an O vacancy with added 2 Cl near the interface of SiO2 on Si(001) (model 2), 0.8 Å into the Si from interface 1
functional: HSE06
remark: one site in one model; includes a wider rearrangement of the stack; not checked against measurements
passivation reaction energy (negative if exothermic) exchanging atoms with Cl2 molecules (Fermi level at mid-gap of Si): -2.57 eV
passivation reaction energy (negative if exothermic) from 2 HCl, releasing H2 (Fermi level at mid-gap of Si): -0.61 eV

a regular C-C bond with added Cl near the interface of SiO2 on the polar faces of 4H-SiC (model 4), 1.1 Å into the 4H-SiC from interface 1, the Si face, (0001), of 4H-SiC against SiO2
functional: HISS
remark: one site in one model; the passivant doesn't stay bonded at the defect; its depth differs with its charge; not checked against measurements
passivation reaction energy (negative if exothermic) exchanging atoms with Cl2 molecules (Fermi level at mid-gap of 4H-SiC): 1.13 eV
passivation reaction energy (negative if exothermic) from HCl, releasing 1/2 H2 (Fermi level at mid-gap of 4H-SiC): 2.15 eV